## gaseous Mo(vtms)(CO)5, name: pentacarbonyl(vinyltrimethylsilane)molybdenum
ωB97M-V//ωB97X-D3(BJ) results
Mo 4d share of the orbital emptied by vertical ionization: 66 %
O 2p share of the orbital emptied by vertical ionization: 17 %
C 2p share of the orbital emptied by vertical ionization: 13 %
root-mean-square radius of the orbital emptied by vertical ionization: 1.9 Å